First-principles data

| Crystal | Symmetry | Case | expt. | Method | Remark | Result |
|---|---|---|---|---|---|---|
| BaCO3 | Pmmn | - | BaCO3 (witherite, Pnma): refractive index = 1.6 (powder, pigment, direction-averaged), size of the birefringence = 0.148 (single crystal, at 589 nm) | r²SCAN, of the electrons alone, at long wavelengths | - | refractive index 1.750; birefringence 0.168 |
| monoclinic Ca3Al2As4 | C2/c | - | - | r²SCAN+rVV10, averaged at 300 K | - | mean hole mass 0.34 mₑ |
| trigonal In2GeSiO6 | P-31c | - | - | a calculation of effective masses (r²SCAN on HSE06's structure, without spin-orbit coupling) | - | distance from the holes' edge to the other spin's 0.00 eV |
| monoclinic SnGeCl2F2 | Pc | - | - | r²SCAN+rVV10 | - | formation energy -1.71 eV per atom |
| Cs2Cu3Se3 | Cm | - | - | r²SCAN+rVV10, for the best-conducting or the mean polarisation | - | energy of the lowest plasmon for the best-conducting or the mean polarisation 1.59 eV |
| trigonal La2HgO4 | P-3m1 | - | - | DFT-r2SCAN | - | volume 18.9 Å³ per atom |
| PbBiO2Cl | Cmcm | - | - | DFT-HSE06 | - | net magnetic moment 0.00 μB per atom |
| cubic Li2TlPb | Fm-3m | - | - | PET-MAD, harmonic, on a structure that the potential relaxed and DFT didn't | - | lowest optical phonon at Γ (negative if imaginary) by a learned potential 57 cm⁻¹; highest phonon at Γ without the LO shift by a learned potential 256 cm⁻¹; lowest phonon among the waves that double the cell (negative if imaginary) by a learned potential 26 cm⁻¹; most imaginary phonon (negative, or 0 if there is none) by a learned potential 0 cm⁻¹; top of the phonon spectrum by a learned potential 287 cm⁻¹; mean phonon frequency by a learned potential 150 cm⁻¹ |
| CsRbCoH5 | Amm2 | - | - | DFT-r2SCAN | - | volume 17.4 Å³ per atom |
| BaRhPd | Imma | - | - | r²SCAN, from the optical spectrum | - | plasma energy of the free electrons 3.71 eV |
| Li2Mg3Si2 | R3m | - | - | DFT-HSE06 | - | computed band gap 0.38 eV |
| monoclinic BaCaNb4O8 | P21/m | temperature: 300, mass of: Ba, mass: 40.1 | - | Boltzmann equation in r²SCAN, with Ba's mass set to 40.1 | - | mean lattice thermal conductivity at 300 K by the Boltzmann equation in r2SCAN, with one element's mass changed 22.40 W/(m K); lattice thermal conductivity in its best direction at 300 K by the Boltzmann equation in r2SCAN, with one element's mass changed 30.46 W/(m K); lattice thermal conductivity in its worst direction at 300 K by the Boltzmann equation in r2SCAN, with one element's mass changed 8.96 W/(m K); ratio of the best direction's lattice thermal conductivity to the worst's at 300 K by the Boltzmann equation in r2SCAN, with one element's mass changed 3.40; mean lattice thermal conductivity with one isotope of each element at 300 K by the Boltzmann equation in r2SCAN, with one element's mass changed 22.57 W/(m K); mean width of the phonons, as a share of their frequency, at 300 K by the Boltzmann equation in r2SCAN, with one element's mass changed 0.5 % |
| tetragonal LaW3O9 | P4/mmm | - | - | r²SCAN, from the Fermi surface | - | mean plasma frequency 3.66 eV |
| aeschynite-type calcium metatantalate | - | - | - | r²SCAN, averaged at 300 K | - | mean hole mass 6.48 mₑ |
| 1T-zirconium disulfide | P-3m1 | - | formation enthalpy = -577.4 kJ/mol, or -1.995 eV/atom (hexagonal, 298 K) | DFT-r2SCAN | - | formation energy -1.79 eV per atom |
| hexagonal K3Ta3O6(BO3)2 | P-62m | - | - | r²SCAN, for one domain at 0 K | - | size of the longitudinal piezoelectric coefficient d along c 0.0 pC/N |
| monoclinic Ti3Mo2Ga3H | C2/m | - | - | DFT-r2SCAN | - | formation energy -0.40 eV per atom |
| rhombohedral K3BN2 | R-3m | - | - | r²SCAN+rVV10 | - | formation energy -0.59 eV per atom |
| tetragonal BaCu2As2 | I4/mmm | - | - | DFT-r2SCAN | - | least plasma energy over polarisations 3.37 eV; share of sunlight that a flat surface absorbs 49 %; plasmonic quality −ε1/ε2 at 555 nm 0.00; reflectance at 555 nm 34 %; transmittance of daylight through a film 10 nm thick 62 %; contrast of the reflectance between polarisations at 555 nm 45 points |
| NaAlTe2 | I4/mcm | - | - | DFT-HSE06 | - | computed least direct gap 2.03 eV |
| KSb | P212121 | - | - | r²SCAN+rVV10 | - | net magnetic moment 0.00 μB per atom |
| orthorhombic BaCdSbH | Pmn21 | - | - | r²SCAN with independent particles and r²SCAN's gap, where absorption reaches 1 per μm | by direct transitions alone, 0.32 eV above the indirect gap | photon energy at which absorption reaches 1 per μm 1.45 eV |
| rhombohedral Mg2Cu3Zn | R-3m | - | - | DFT-PBEsol | - | logarithmic mean energy of the phonons that couple 17.7 meV; product of λ and the phonons' mean square energy 104 meV² |
| monoclinic P2Se2S | C2 | - | - | r²SCAN+rVV10 | - | density 3.30 g/cm³; energy above competing phases 21 meV/atom; cohesive energy 3.21 eV/atom |